Calculations on the removal of one surface atom as ZnF2(g) on rearranged surface-fluorinated wz-ZnO(10-10) slab bearing F, with a further 2 F substituted for each of 3.0 O atoms per nm² (lateral cell area of 1.34 nm²) with r2SCAN+rVV10 (remark: not checked against measurements; a rebuilt layer, which a real surface needn't reach; an upper bound) yield a removal energy at the easiest site found, with any ligands taken from the surface of 3.76 eV.
Calculations on the removal of one surface atom as Nb(g) on initially bare NbN(100), after replacing 7.7 N per nm² by O (0.78 nm² cell) with rev-vdW-DF2//r2SCAN+rVV10 (remark: not checked against measurements; a rebuilt layer, which a real surface needn't reach; an upper bound) yield a removal energy at the easiest site found, with any ligands taken from the surface of 8.67 eV.
With RPBE//r2SCAN+rVV10, we obtain for the removal of one surface atom as InF3(g) on previously bare (111) facet of bixbyite-phase In2O3 on which O atoms at an areal density of 5.1 nm⁻² have each been replaced with 2 F (lateral cell area of 1.78 nm²) (remark: not checked against measurements; a rebuilt layer, which a real surface needn't reach; an upper bound) a removal energy at the easiest site found, with any ligands taken from the surface of 2.48 eV.
Calculations on the removal of one surface atom as CH2(g) on diamond(100)-(2×1) whose dimer atoms each carry one H, with 4.0 HCl adsorbed per nm² (lateral cell area of 1.01 nm²) with r2SCAN+rVV10 (remark: not checked against measurements; a rebuilt layer, which a real surface needn't reach; an upper bound) yield a removal energy at the easiest site found, with any ligands taken from the surface of 5.95 eV.
With rev-vdW-DF2//r2SCAN+rVV10, we obtain for the removal of one surface atom as Ag(g) on bare Ag(111) following nitrogen adsorption, 6.9 × 10¹⁴ cm⁻² N added (lateral cell area of 0.86 nm²) (remark: not checked against measurements; a rebuilt layer, which a real surface needn't reach; an upper bound) a removal energy at the easiest site found, with any ligands taken from the surface of 3.67 eV.
With RPBE//r2SCAN+rVV10, we obtain for the removal of one surface atom as TaO2(g) on bare Ta(110) following oxygen adsorption, 13.0 × 10¹⁴ cm⁻² O added (lateral cell area of 0.92 nm²) (remark: not checked against measurements; an upper bound) a removal energy at the easiest site found, with any ligands taken from the surface of 5.79 eV.
Calculations on the removal of one surface atom as SiF(g) on initially bare Si(111)-(2×2) adatom–rest-atom surface after adsorption of 0.7 HF per nm² (lateral cell area of 1.53 nm²) with RPBE//r2SCAN+rVV10 (remark: not checked against measurements; a rebuilt layer, which a real surface needn't reach; an upper bound) yield a removal energy at the easiest site found, with any ligands taken from the surface of 5.39 eV.
Calculations on the removal of one surface atom as Pd(g) on bare Pd(111) following bromine adsorption, 3.8 × 10¹⁴ cm⁻² Br added (lateral cell area of 0.79 nm²) with RPBE//r2SCAN+rVV10 (remark: not checked against measurements; an upper bound; its electronic state is in doubt; r2SCAN+rVV10's magnetism here may be an artefact) yield a removal energy at the easiest site found, with any ligands taken from the surface of 3.63 eV.
Calculations on the removal of one surface atom as TiCl4(g) on initially clean SrO-ended tetragonal SrTiO3(001) slab in which 5.0 O nm⁻² have each been replaced by 2 Cl (lateral cell area of 1.21 nm²) with RPBE//r2SCAN+rVV10 (remark: not checked against measurements; a rebuilt layer, which a real surface needn't reach; an upper bound) yield a removal energy at the easiest site found, with any ligands taken from the surface of 4.32 eV.
With r2SCAN+rVV10, we obtain for the removal of one surface atom as AlBr(g) on bare Al(100) following bromine adsorption, 9.4 × 10¹⁴ cm⁻² Br added (lateral cell area of 1.27 nm²) (remark: not checked against measurements; a rebuilt layer, which a real surface needn't reach; an upper bound) a removal energy at the easiest site found, with any ligands taken from the surface of 2.33 eV.
Calculations on the removal of one surface atom as Ti(g) on C54-type TiSi2(001), clean and reconstructed, after S adsorption at 11.5 nm⁻² (lateral cell area of 1.57 nm²) with r2SCAN+rVV10 (remark: not checked against measurements; a rebuilt layer, which a real surface needn't reach; an upper bound) yield a removal energy at the easiest site found, with any ligands taken from the surface of 7.18 eV.
Calculations on the removal of one surface atom as YF3(g) on F-terminated bixbyite Y2O3(111) (fluorinated, 3.1 bridging F nm⁻²) with an additional 0.5 HF nm⁻² adsorbed (lateral cell area of 1.94 nm²) with RPBE//r2SCAN+rVV10 (remark: not checked against measurements; an upper bound) yield a removal energy at the easiest site found, with any ligands taken from the surface of 5.63 eV.
Calculations on the removal of one surface atom as GaF3(g) on GaN(10-10):F,H (one F per top Ga, one H per top N) with 4.1 N nm⁻² each swapped for 3 F (lateral cell area of 0.99 nm²) with r2SCAN+rVV10 (remark: not checked against measurements; an upper bound) yield a removal energy at the easiest site found, with any ligands taken from the surface of 2.44 eV.
With HSE06//r2SCAN+rVV10, we obtain for the removal of one surface atom as SiCl(g) on initially bare Si0.5Ge0.5(100)-p(2×2) with buckled dimers after adsorption of 1.6 Cl per nm² (lateral cell area of 1.23 nm²) (remark: not checked against measurements; an upper bound; one random arrangement of the alloy) a removal energy at the easiest site found, with any ligands taken from the surface of 4.77 eV.
Calculations on the removal of one surface atom as GeI4(g) on bare buckled-dimer Ge(100), p(2×2) cell, following iodine adsorption to 12.5 × 10¹⁴ cm⁻² (lateral cell area of 1.28 nm²) with rev-vdW-DF2//r2SCAN+rVV10 (remark: not checked against measurements; a lower structure may exist; a rebuilt layer, which a real surface needn't reach; an upper bound) yield a removal energy at the easiest site found, with any ligands taken from the surface of 1.94 eV.
Calculations on the removal of one surface atom as Si(g) on bare 4H-SiC(11-20) (lateral cell area of 1.07 nm²) with rev-vdW-DF2//r2SCAN+rVV10 (remark: not checked against measurements; an upper bound) yield a removal energy at the easiest site found, with any ligands taken from the surface of 6.78 eV.
With RPBE//r2SCAN+rVV10, we obtain for the removal of one surface atom as WO2Cl2(g) on W(110)-(2×1)-O (0.5 ML, threefold hollow sites) after adsorption of 3.5 Cl atoms/nm² (lateral cell area of 1.13 nm²) (remark: not checked against measurements; an upper bound) a removal energy at the easiest site found, with any ligands taken from the surface of 5.09 eV.
Calculations on the removal of one surface atom as LaBr3(g) on (0001) surface of hexagonal La2O3, initially bare, after adsorbing 5.8 HBr per square nanometre (lateral cell area of 1.20 nm²) with r2SCAN+rVV10 (remark: not checked against measurements; a rebuilt layer, which a real surface needn't reach; an upper bound) yield a removal energy at the easiest site found, with any ligands taken from the surface of 6.10 eV.
Calculations on the removal of one surface atom as H2O(g) on initially uncovered monoclinic-phase WO3 (001) facet following adsorption of 3.7 HF per square nanometre (lateral cell area of 1.08 nm²) with HSE06//r2SCAN+rVV10 (remark: not checked against measurements; an upper bound) yield a removal energy at the easiest site found, with any ligands taken from the surface of 0.98 eV.
Calculations on the removal of one surface atom as NH3(g) on initially clean ZrN(100) after adsorption of 4.8 H atoms per nm² (lateral cell area of 0.84 nm²) with r2SCAN+rVV10 (remark: not checked against measurements; a rebuilt layer, which a real surface needn't reach; an upper bound) yield a removal energy at the easiest site found, with any ligands taken from the surface of 3.21 eV.